First-principles data

1. gaseous MnCp(CO)2(NCMe), name: (acetonitrile)dicarbonyl(cyclopentadienyl)manganese: ωB97M-V//ωB97X-D3(BJ) (remark: not checked against measurements; the double hybrid and the other functionals disagree) adiabatic ionization energy 5.94 eV
2. sinoite (disilicon dinitride oxide), O_N center, net spin 0 μB at charge -1 and 1 μB at charge -2, in a metastable form at charge -2: r2SCAN meta-GGA (remark: one charge is never the lowest (negative U); one charge would lose its carrier to a band; from an extrapolated curve; such values missed their lab check) relaxation energy (charge -2, from the geometry of charge -1) 1.19 eV, Huang Rhys factor (charge -2, from the geometry of charge -1) 34
3. gaseous In(O2CH)2, name: bis(formato)indium: binary-encounter-Bethe (BEB) theory on G0W0 levels//ωB97X-D3(BJ) (remark: not checked against measurements) electron energy at the peak of the ionization cross section 94 eV
4. an O vacancy with added NH near the interface of amorphous HfO2 on monolayer WS2, 1.1 Å into the amorphous HfO2 from interface 1: TASK (remark: one site in one model; the passivant doesn't stay bonded at the defect; the same calculation in HSE06 missed its lab check) transition level above valence band of monolayer WS2 (+2/0) 0.86 eV
5. zinc-blende AlAs (F-43m), C on As's site next to Si on Al's site, charge 0, C3v symmetry, local vibrational mode: the highest of 5 found about its light atoms, mainly a stretch of Si-C: r2SCAN meta-GGA (remark: further local modes may be missing) harmonic wavenumber 645 cm-1, harmonic wavenumber (64-site cell, one k-point) 634 cm-1, harmonic wavenumber (³⁰Si in place of ²⁸Si at the defect's Si) 642 cm-1, harmonic wavenumber (¹³C in place of ¹²C at the defect's C) 625 cm-1
6. surface reaction SiH₃OCH₃* → SiH₂OCH₃* + H* over ZrSi₂(021), Si-terminated, axes c < a < b: RPBE//rev-vdW-DF2 (remark: the reactant is unbound in this method, so this means little) activation barrier from the adsorbed reactant 0.25 eV
7. monoclinic gallium(III) oxide, Se_O center, on the O site with 4 Ga neighbours at a mean 2.01 Å, net spin 0 μB at charge +6 and 1 μB at charge +5: r2SCAN + one-dimensional multiphonon theory with HSE06 coupling (remark: it has rearranged away from the named sites; one charge is never the lowest (negative U); an unsure charge correction; from an extrapolated curve; other routes probably dominate; such values missed their lab check badly, and real capture can be far faster) direct multiphonon capture cross-section at 300 K (electron capture at charge +6) 8.2e-16 cm²
8. amorphous oxide with a metal composition of In:Ga:Zn = 1:3:6, O atom (bonded to 1 Ga and 3 Zn; 3.70 Å from the defect) at an O vacancy (charge 0; the missing O was bonded to 1 Ga and 3 Zn; nearest metals Zn at 1.5 Å, Ga at 2.2 Å, Zn at 2.4 Å, Zn at 2.6 Å and Ga at 3.1 Å): r2SCAN meta-GGA (remark: not checked against measurements; a learned potential made the glass; it may ionize in a larger cell; with the core hole its sign may differ) initial-state O 1s binding-energy shift (relative to its element's mean in the defect-free film) 0.74 eV, initial-state O 1s binding-energy shift (relative to the same atom without the defect) 0.08 eV